According to r2SCAN+U, Cr8PaTiSn7As7O48 [C2] has an energy of formation of -2.02 eV per atom. At the r2SCAN level, Y2OsO6 [P42/mnm] (remark: the magnetic order is undecided) shows a net moment of 0.22 μB per atom. At the band alignment in G0W0 (on r2SCAN's bands) level, a (001)-oriented GaOF surface [Pmmn] shows an ionisation energy by G0W0 of 9.81 eV and an electron affinity by G0W0 at the most stable face of 4.05 eV. According to HSE06, Ta2VO6 [P42/mnm] has an energy of formation of -2.90 eV per atom. At the HSE06 level, Li2Tl3AgIn6Se12 [Cm] shows a calculated band gap of 1.11 eV. According to r2SCAN, a (021)-oriented HfMo7 surface [C2/m] has a surface energy of 3.00 J/m². At the r2SCAN+U level, CuAl3O6 [C2] shows a density of 4.57 g/cm³ and an energy above competing phases of 55 meV/atom. According to r2SCAN, ThPt5 [F-43m] has a density of 18.55 g/cm³, a cohesive energy of 6.56 eV/atom and a states at Fermi level of 0.553 per eV per atom. According to r2SCAN, MgTi2CN2 [P-3m1] has a density of 4.47 g/cm³, an energy above competing phases of 38 meV/atom, a cohesive energy of 6.06 eV/atom and a states at Fermi level of 0.09 per eV per atom. At the r2SCANh level, Ag4(SO4)Te [P213] shows a calculated least direct gap of 1.91 eV, a calculated band gap with spin-orbit coupling of 1.77 eV, a density of 6.50 g/cm³ and an energy above competing phases of -18 meV/atom. According to HSE06, NaGdCoWO6 [P21] has a volume of 11.7 Å³ per atom. At the r2SCAN level, a neutral O vacancy in CdZnO2 [P3m1] shows a change of the net moment by a vacancy of 0.00 μB. At the r2SCANh level, Sr5Cu12ZrSi6Se24 [C2] shows an energy of formation of -0.82 eV per atom. At the HSE06 level, GdSn2TaV8O28 [P21] shows a calculated least direct gap of 4.08 eV. According to HSE06, as a correction to r2SCAN+rVV10, the (010) surface of BiMnO5 [C2/c] has an ionisation energy by HSE06 of 7.49 eV and an electron affinity by HSE06 at the most stable face of 6.04 eV. At the r2SCAN level, CrRh2Te4 [C2/m] shows a volume of 23.4 Å³ per atom. According to r2SCAN, boron trioxide (B2O3) [P1] has an energy of formation of -2.51 eV per atom. Experiment gives B2O3 (phase not stated) a formation enthalpy of -302 kcal/mol (298 K, crystalline). According to r2SCAN+rVV10, a neutral oxygen vacancy defect in Tl4Ta3WO12 [R-3m] (oxygen-rich environment) has a defect formation energy of 6.01 eV. At the r2SCAN+rVV10 level, Zn2InAl3Se8 [C2] shows a shear modulus of 26 GPa and a Young's modulus of 65 GPa. At the HSE06 level, In4GeTe4 [I-4] shows a calculated least direct gap of 1.30 eV. At the r2SCAN+rVV10 level, LiVIr2 [Fm-3m] shows a net moment of 0.00 μB per atom. According to r2SCAN, TiFePt2 [Pmmn] has a net moment of 0.73 μB per atom. At the r2SCAN level, a neutral N vacancy in ErHfN2 [R-3m] (remark: 4f moments left out) shows a change of the net moment by a vacancy of 0.00 μB. According to the study of adsorption in HSE06+D4 (starting from r2SCAN+rVV10's structures), a (011)-oriented Pr2ZrS5 surface [Pnma] has an adsorption energy of CO by HSE06+D4 of -0.51 eV. At the r2SCAN level, a (02-21)-oriented Mg6Zn7InTe7Se7 surface [R3] (remark: may be polar) shows a surface energy of 0.51 J/m². According to r2SCAN, MgPt4Sn7 [P-43m] has an energy of formation of -0.54 eV per atom. According to HSE06, K3AlTe3 [P21/c] has a calculated band gap of 3.21 eV. According to r2SCAN, the (40-41) surface of Ce3Y5O13 [R-3] has a work function of 3.55 eV. According to r2SCAN+rVV10, Zr5Pt2Cu3In3Sn2 [C2] has a volume of 20.4 Å³ per atom. According to the study of a defect (r2SCAN, against HSE06's band edges, with one trapped carrier's self-interaction removed), a hydrogen interstitial in LiCuZnTe2 [R3m] has a defect's formation energy in mid-gap, under the growth that favours it of 1.88 eV. According to r2SCAN, Rb2NaGdH6 [Fm-3m] has a volume of 18.8 Å³ per atom. According to HSE06, a neutral oxygen vacancy defect in Sc3Ga5O12 [Ia-3d] has a change of the net moment by a vacancy of 0.00 μB.